Calculated properties

PET-OMat-S (machine-learned potential) gives Ga6Al2P4Sb3As [Cm] a bulk modulus of 59 GPa.
GGA-PBEsol gives Fe<sub>3</sub>Mn [P6<sub>3</sub>/mmc] (remark: doubtful) a bulk modulus of 244 GPa.
SevenNet-0 (machine-learned potential) gives Nb2V3Mo2 [R-3m] a bulk modulus of 197 GPa.
SevenNet-0 (machine-learned potential) gives Cu<sub>2</sub>Sr<sub>4</sub>O<sub>4</sub>BrClI<sub>2</sub> [Amm2] a bulk modulus of 20 GPa.
PET-OMat-S+D3(BJ) (machine-learned potential) gives BeCdSn2P4 [I-4] a bulk modulus of 69 GPa.
GGA-PBEsol predicts that CoMnNbHf [F-43m] has a bulk modulus of 200 GPa.
HSE gives AgSrO<sub>2</sub> [P4/mmm] a bulk modulus of 102 GPa.
revPBE0 predicts that MgCs<sub>2</sub>Cl<sub>4</sub> [I4/mmm] has a bulk modulus of 14 GPa.
GGA-PBEsol gives PtPdSi<sub>2</sub> [Pmn2<sub>1</sub>] a bulk modulus of 184 GPa.
Stillinger-Weber (force field) predicts that Zn2CdHgTe4 [I-42m] has a bulk modulus of 47 GPa.
GGA-PBEsol gives GaIn<sub>2</sub>AgSc<sub>4</sub> [R-3m] a bulk modulus of 81 GPa.
MEAM (force field) gives Pd<sub>7</sub>V<sub>5</sub> [C2/m] a bulk modulus of 220 GPa.
Stillinger-Weber (force field) predicts that Cd<sub>4</sub>ZnS<sub>5</sub> [I-4] has a bulk modulus of 63 GPa.
GGA-PBEsol predicts that Ga<sub>2</sub>AlFe<sub>9</sub> [P-3m1] has a bulk modulus of 186 GPa.
GGA-PBEsol gives CrPt7 [Fm-3m] a bulk modulus of 269 GPa.
GGA-PBEsol predicts that Ga<sub>2</sub>Rh<sub>3</sub>V [P4/mmm] has a bulk modulus of 229 GPa.
PET-OMat-S (machine-learned potential) gives Zn<sub>3</sub>Ca<sub>2</sub>Sr<sub>2</sub> [R-3m] a bulk modulus of 20 GPa.
GGA-PBEsol gives SnGe3Si9C [Cm] a bulk modulus of 87 GPa.
PET-MAD-S 1.6 (machine-learned potential) gives BiSr<sub>4</sub>Li<sub>4</sub>Sb<sub>3</sub> [I4mm] a bulk modulus of 33 GPa.
GGA-PBEsol predicts that SnScZr<sub>5</sub>Mg [Amm2] has a bulk modulus of 92 GPa.
r²SCAN predicts that GaTl<sub>2</sub>Cs<sub>3</sub>O<sub>6</sub> [C2/m] has a bulk modulus of 90 GPa.
SevenNet-0 (machine-learned potential) gives AlCuRhSc [F-43m] a bulk modulus of 140 GPa.
r²SCAN gives Ir<sub>5</sub>Sc<sub>6</sub> [Immm] a bulk modulus of 149 GPa.
PET-OMat-S (machine-learned potential) predicts that AlGa<sub>3</sub>P<sub>2</sub>Sb<sub>2</sub> [Pmm2] has a bulk modulus of 57 GPa.